Calculated properties

CrTiMoO6 in P-421m, double counting: following, kelvin: 600 | PBEsol+DMFT at 600 K, paramagnetic | calculated energy gap of the paramagnetic state from dynamical mean-field theory: 0.4 eV | maximum persistent local moment μ_loc (one Cartesian component, paramagnetic DMFT): 2.90 μ_B | maximum instantaneous local moment along a single axis (DMFT): 3.07 μ_B